Calculated properties

Ir4 Sc3 V1 in R-3m was studied in r2SCAN, where its ρ_calc equals 12.32 g/cm³, its average distance from each atom to its closest neighbor equals 2.701 Å, its lattice parameter along the a axis equals 4.500 Å, its length of lattice vector c equals 22.00 Å and its average distance from the Ir site to its 14 nearest neighbors equals 2.937 Å.